Computed values

| Formula | Symmetry | Theory | Result |
|---|---|---|---|
| (20-23)[1-210] symmetric tilt grain boundary in AlB2-type TiB2 | - | DFT-r2SCAN | shortest B-B distance 1.71 Å; shortest B-Ti distance 2.21 Å; shortest Ti-Ti distance 2.43 Å |
| orthorhombic B₃Ni₄ | - | rev-vdW-DF2 | shortest B-B distance 1.782 Å; shortest B-Ni distance 2.022 Å; shortest Ni-Ni distance 2.450 Å |
| AlB2-type scandium diboride | - | rev-vdW-DF2 | shortest B-B distance 1.809 Å; shortest B-Sc distance 2.521 Å; shortest Sc-Sc distance 3.134 Å |
| TiB | Pnma | rev-vdW-DF2 | shortest B-B distance 1.809 Å; shortest B-Ti distance 2.346 Å; shortest Ti-Ti distance 2.864 Å |
| trinickel boride (Ni₃B) | Pnma, No. 62 | rev-vdW-DF2 | shortest B-B distance 3.069 Å; shortest B-Ni distance 2.015 Å; shortest Ni-Ni distance 2.450 Å |
| α-molybdenum monoboride | - | rev-vdW-DF2 | shortest B-B distance 1.868 Å; shortest B-Mo distance 2.317 Å; shortest Mo-Mo distance 2.846 Å |
| CoB | Pnma | rev-vdW-DF2 | shortest B-B distance 1.842 Å; shortest B-Co distance 2.076 Å; shortest Co-Co distance 2.573 Å |